DFT results

Task: estimate the DFT-r2SCAN result for Si5C3Ge2 [No. 8].
Answer: unit cell dimension a 5.788 Å, unit-cell edge length b 3.342 Å and c 14.53 Å

Task: estimate the DFT-PBEsol result for α-NiS [No. 194].
Answer: unit cell dimension a 3.404 Å, c 5.078 Å, crystal density 5.913 g/cc, average nearest-neighbor distance ⟨dNN⟩ 2.340 Å and min. internuclear distance 2.340 Å
As measured, it has a = 3.43 Å (β, hP4) and a density of 5.5 g/cm³ (NiAs type).

Task: estimate the DFT-PBE result for a Ru_As center in LiAsF6 [No. 148] (1/4 substitution).
Answer: unit cell dimension a 5.246 Å, c 13.38 Å, average distance from the impurity site to the 6 nearest atoms 1.880 Å and ΔV_atom/V_atom 2.528 %

Task: estimate the DFT-PBEsol result for La2Al3Si [No. 187].
Answer: unit cell dimension a 4.337 Å and c 8.651 Å

Task: estimate the DFT-PBEsol result for Ti2N [No. 70].
Answer: unit cell dimension a 5.806 Å, unit-cell edge length b 5.809 Å, c 8.775 Å, crystal density 4.926 g/cc, average nearest-neighbor distance ⟨dNN⟩ 2.030 Å and mean bond length at the N site for 6-fold coordination 2.050 Å
When Ti2N (P42/mnm) is measured, the density is 4.91 g/cm³ (X-ray density).

Q: What does DFT-PBEsol give for Be2CdZnTe3Se [Cm]?
A: The unit cell dimension a is 13.51 Å, the unit-cell edge length b is 4.109 Å, the c is 7.200 Å, the crystal density is 5.532 g/cc, the average nearest-neighbor distance ⟨dNN⟩ is 2.407 Å and the angle between the a and c axes of the conventional cell is 99.00 deg.

Task: estimate the DFT-PBE result for CoPd [No. 166].
Answer: unit cell dimension a 2.689 Å, c 12.88 Å, crystal density 10.21 g/cc, average nearest-neighbor distance ⟨dNN⟩ 2.649 Å and min. internuclear distance 2.649 Å

Task: estimate the DFT-PBEsol result for a N_O center (4-fold site) in Sr2HfRuO6 [No. 87] (with 16.7% nitrogen).
Answer: unit cell dimension a 5.627 Å, c 8.067 Å, average distance from the impurity site to the 2 nearest atoms 1.974 Å and ΔV_atom/V_atom 0.751 %

Task: estimate the DFT-PBE result for a B_Ge center in ordered Ge1.5Si1.5N4 [No. 174] (1/6 substitution).
Answer: unit cell dimension a 7.832 Å, c 2.983 Å, average distance from the impurity site to the 4 nearest atoms 1.617 Å and ΔV_atom/V_atom -3.887 %

Task: estimate the DFT-PBEsol result for a 2D slab of SbTaSe4.
Answer: unit cell dimension a 3.508 Å, unit-cell edge length b 6.606 Å, average nearest-neighbor distance ⟨dNN⟩ 2.602 Å, height difference Δz between the highest and lowest atoms 3.379 Å and mean bond length at the Sb site for 6-fold coordination 2.837 Å

Q: What does DFT-PBE give for a Fe_Zn center (site 3 of 4) in ordered Mg0.5Zn0.5S0.5Se0.5 [No. 156] (with 8.33% iron)?
A: The unit cell dimension a is 4.037 Å, the c is 26.47 Å, the average distance from the impurity site to the 4 nearest atoms is 2.426 Å and the ΔV_atom/V_atom is -0.086 %.

Task: estimate the DFT-r2SCAN result for an As_Si center (site 1 of 4) in ordered W0.75Mo0.25Si2 [No. 10] (with 6.25% arsenic).
Answer: unit cell dimension a 4.529 Å, unit-cell edge length b 4.558 Å, c 7.879 Å, average distance from the impurity site to the 10 nearest atoms 2.654 Å and ΔV_atom/V_atom 1.006 %